Computed values

We ran HSE06 on La3Rh2In3 (space group P-62m) and found that its enthalpy of formation is -0.77 eV/atom. We ran EAM (force field) on Pt7Ag2 (space group P-31m) and found that its elastic modulus C44 is 54.32 GPa, its Hill-averaged Poisson ratio is 0.385, its polycrystalline longitudinal elastic wave velocity v_l is 4.147 km s⁻¹, its transverse elastic wave velocity in the polycrystal is 1.790 km s⁻¹ and its θ_D from elastic constants is 243.7 K. When neutral C in an interstitial position in MgPt2Si2 (space group C2/m) (30 atoms per supercell) is calculated with r2SCAN, the greatest distance moved by any host atom is 0.512 Å. When HfZrTiSiO8 (space group I-4) is calculated with MACE-MPA-0 (machine-learned potential), the enthalpy of formation is -3.31 eV/atom. We ran PBEsol on a (111) film of VPd3 (about 11 Å thick, with Pt for the outermost Pd) and found that its density of states within about 0.2 eV of the Fermi energy is 1.001 states/eV per atom, its near-E_F spin polarization is 70.38 % and its highest spin magnetic moment among all atomic sites is 1.214 μB. We ran HSE06 on a slab cut parallel to the (100) plane of Rh2AgSn2 (~11 Å thick, indexed on the ordered crystal's axes, outermost Rh replaced by Co) and found that its calculated electronic band gap is 0.00 eV. When a PuRh3(111) slab (space group Pm-3m) (9.1 Å slab) is calculated with HISS (remark: doubtful: it includes the strain energy of another functional's geometry), the specific surface energy is 0.94 J m⁻². When a slab cut parallel to the (0001) plane of Sc3Rh2 (slab thickness of about 11 Å) is calculated with HSE06, the density of states within about 0.2 eV of the Fermi energy is 0.625 states/eV per atom.